Calculated properties

Calculations on H interstitial defect in amorphous In₂O₃ (in charge state +1, bonded as H–O(In)2 with O–In distances 2.10, 2.13 Å, next O 1.99 Å from H) with r2SCAN meta-GGA (remark: a learned potential made the glass; this method's wavenumbers just missed their lab check) yield an O-H stretching frequency in the harmonic approximation of 3386 cm-1, a r(O–H) of 0.983 Å and a Bader atomic charge of H of 0.64 e.

Calculations on the reaction chain-C6* → 2 CCC* on Si-terminated tetragonal WSi2(112) (chain-C6: a chain of bare carbon atoms) with rev-vdW-DF2 yield a d(C–C) at the saddle point for the bond being cleaved of 2.62 Å, an abs(ν_imag) at the TS, rigid slab of 275 cm-1, a q_Bader(ads) at the TS of -6.21 e and a ΔZPE‡ (forward) of -0.10 eV.

With r2SCAN-D4//rev-vdW-DF2, we obtain for the sublimation Al2(dmae)2(Me)4(s) → Al2(dmae)2(Me)4(g) (molecular crystal, space group Pccn, 4 formula units per primitive cell, hypothetical packing copied from the In analogue) (remark: the same calculation in rev-vdW-DF2 missed its lab check on differences between like compounds) a ΔE_sub (static, no vibrations) of 112.0 kJ/mol, a sublimation enthalpy ΔH_sub at 298 K of 107.2 kJ/mol and a D4 London dispersion contribution to the sublimation energy (no vibrations) of 68.9 kJ/mol.

With r2SCAN+rVV10, we obtain for the removal of one surface atom as MoO2F2(g) on Mo(110), with half a layer of O in threefold hollows (2×1), after adsorbing 7.2 F per nm² (1.12 nm² cell) (remark: not checked against measurements; a rebuilt layer, which a real surface needn't reach; an upper bound) an energy of removal at the most favourable site found, using surface ligands where any are needed of 6.15 eV.

With r2SCAN meta-GGA, we obtain for the vacancy–P complex (V_{Si}–P_{Si}) in α-quartz SiO₂ (charge -3, C1 symmetry, atom: the defect's P, with 4 O as neighbours) (remark: further local modes may be missing) an Einstein wavenumber ν̃_E in the stiffest direction with the remaining atoms held fixed of 911 cm-1, an Einstein-oscillator wavenumber ν̃_E for one atom vibrating along its second-stiffest axis in an otherwise rigid lattice of 663 cm-1 and a ν̃_E (softest axis, all other atoms fixed) of 645 cm-1.

Calculations on a surface O atom (bonded to 2 Al; 3.7 Å below the adsorbate-free surface's top heavy atom) beside reacted HF (split into F (on Al) and H (on O)) on pristine am-Al₂O₃ surface (at a coverage of 0.90/nm²) with PBEsol ΔSCF on r2SCAN+rVV10 geometries (remark: its lab check passed, but had no case like this; one small patch, and a learned potential made the glass; other products may be lower) yield an O 1s BE (vs. E_vac of the adsorbate-free surface, one-point calibration to experiment) of 535.64 eV and a ΔBE(O 1s) vs. the substrate peak of -1.25 eV.

With ωB97M-V//r2SCAN+rVV10, we obtain for the reaction N-H* + butanal → N-(butanal·H)* on amorphous Si₃N₄ film surface with NH₂ and NH site densities of 4.3 and 4.3 nm⁻², respectively (1.16 nm² supercell) (remark: not checked against measurements; includes a surface proton's move; its edge-sharing tetrahedra may be unusually reactive; one patch of a glass that a learned potential made; the slab has a lower form) a ΔEr for forming the adsorbed products from the non-interacting reactants, with the surface annealed of -0.12 eV.

Calculations on gaseous OsF (name: osmium monofluoride) with ωB97M-V//ωB97X-D3(BJ) yield a cation energy change on optimisation from the neutral molecule's geometry of -0.02 eV and an energy of the optimised anion relative to the vertically formed anion of -0.28 eV.